DFT results

vdW-DF predicts that the (010) surface of Ta5W (Cmmm) (13.8 Å film) has a work function Φ of 4.28 eV.
HISS predicts that the (100) surface of CeCu2Si2 (I4/mmm) (8.1 Å film) has a work function Φ of 3.93 eV.
HISS gives the Sc₂Pd₃Sn₂ (112̄0) surface (R3m, No. 160) (film thickness 6.8 Å) a work function Φ of 4.10 eV.
PBEsol predicts that the Mg₅Zn (112̄0) surface (P6̄m2, No. 187) (film thickness 4.7 Å) has a work function Φ of 3.65 eV.
HSE06 gives the Mg₃La₃Au₂In (101̄0) surface (P6̄2m, No. 189) (film thickness 19.6 Å) a work function Φ of 2.83 eV.
HSE06 gives the (110) surface of MgLaSi2 (I41/amd) (7.6 Å film) a work function Φ of 3.63 eV.
HSE06 gives a (010)-oriented slab of Ta₂NbP (about 14 Å thick, orientation given in the ordered crystal's axes, with molybdenum in place of the outermost niobium) a work function Φ of 4.71 eV.
PBEsol gives a (101̄0)-oriented slab of Ba₂TiMnSe₆ (≈12 Å thick, Se → Te substitution at the outermost Se sites) a work function Φ of 4.13 eV.
GAM predicts that a (101)-oriented slab of V₆Ga₂C (film thickness ~9 Å, plane indexed on the ordered lattice) has a work function Φ of 4.10 eV.
HSE06 predicts that the (001) surface of ZrPdIn2 (Cmcm) (10.4 Å film) has a work function Φ of 4.10 eV.
r2SCAN gives the NbW₄Mo₅ (110) surface (P4/mmm, No. 123) (film thickness 8.9 Å) a work function Φ of 4.69 eV.
r2SCAN predicts that a 2D slab of Ta₂WMo₂S₁₀ (Cm, No. 8) (2 layers thick) has a work function Φ of 6.00 eV.
HSE06 gives a (11-20) film of RhPd (about 10 Å thick, with Au for the outermost Pd) a work function Φ of 4.88 eV.
LDA predicts that the PtNi₂Si₄ (112̄0) surface (R3̄m, No. 166) (film thickness 9.2 Å) has a work function Φ of 4.99 eV.
TM predicts that the Cu₈P (100) surface (I4/mmm, No. 139) (film thickness 15.1 Å) has a work function Φ of 4.36 eV.
r2SCAN gives the (100) surface of Hf2CoSn (P21/m) (5.4 Å film) a work function Φ of 4.26 eV.
PBEsol predicts that the Au₅CuSn₆ (112̄0) surface (P3̄1m, No. 162) (film thickness 3.7 Å) has a work function Φ of 4.39 eV.
PBEsol gives the IrNiGe₂ (110) surface (Pmc2₁, No. 26) (film thickness 9.1 Å) a work function Φ of 4.61 eV.
r2SCAN predicts that Bi substituting for Te (site 2 of 3) in a sheet of Mo2STe3 (1 in 18) (remark: doubtful) has a work function Φ of 5.27 eV.
r2SCAN predicts that the (0001) surface of Mn2Fe4Ni (R-3m) (13.9 Å film) (remark: doubtful) has a work function Φ of 5.12 eV.
HSE12 predicts that the Ag₂Zn₈Ga (100) surface (C2/m, No. 12) (film thickness 20.1 Å) (remark: doubtful) has a work function Φ of 4.12 eV.
HISS gives a (010) film of Ru3Ga2Al (about 13 Å thick ({110} on the underlying cubic axes), with Si for the outermost Ga) a work function Φ of 4.78 eV.
HISS predicts that a (001)-oriented slab of iron arsenide (≈9 Å thick, As → Sb substitution at the outermost As sites) (remark: doubtful) has a work function Φ of 4.99 eV.
HISS gives a (110)-oriented slab of Pt₃Pd₂ (approximately 8 Å thick, {100} in cubic notation, with nickel replacing the outermost palladium) (remark: doubtful) a work function Φ of 5.11 eV.